| Compound | Space group | System | Method | Remark | Substitutional energy [eV] |
|---|---|---|---|---|---|
| ZnGePAs | I212121 | Si-on-Ge substitution (SiGe), 1-in-8 replacement | DFT-LDA | doubtful: it includes the strain energy of another functional's geometry | -0.3 |